Calculations on the complex formed by an Y-for-Al substitution and a missing Al atom in AlN (charge -2, spin 1/2, about Cs symmetry, nucleus: Y with 4 N at 2.17 to 2.26 Å, part of the defect, 4.51 Å from the atom with the most spin) with DD-PBE0 on HSE06 geometries (remark: the isotropic part lacks core polarization) yield an isotropic ⁸⁹Y hyperfine coupling a of 0.40 MHz and an axial ⁸⁹Y hyperfine coupling b (A∥ = a + 2b) of -0.40 MHz.
Calculations on TaCl* → Ta* + Cl* on Si-terminated TaSi2(10-12) with 5.2 Cl/nm² preadsorbed (1.53 nm² cell) with r2SCAN+rVV10//rev-vdW-DF2 (remark: this method puts whole depositions too far uphill; the layer rearranges into a higher form than its reference, and a lower one may exist; the surface itself rearranges) yield a reaction energy (each species adsorbed separately) of 1.82 eV.
With ωB97M-V/SMD//B3LYP-D4 with no outer waters, we obtain for the aqueous conversion of [LaCl2(OH)(H2O)4] (distorted pentagonal bipyramidal, singlet) to [LaCl2(OH)(H2O)5] (dodecahedral, singlet) (balanced by liquid water) (remark: not checked against measurements) a standard Gibbs energy change at 25 °C of 6.7 kJ/mol.
With r2SCAN+rVV10, we obtain for a ferroelectric Pca2_1 Hf0.5Zr0.5O2(001) film sandwiched between W(110) electrodes under short-circuit conditions (8 cation planes thick, ordered alloy, bcc W strained to fit the film, abrupt single-domain model, polarization counted from cubic fluorite, with V in place of all the outermost cations and 1/2 O added for each outermost cation at its top interface) (remark: not checked against measurements) a voltage on the top electrode that makes both polarities equally stable (to first order) of 0.66 V.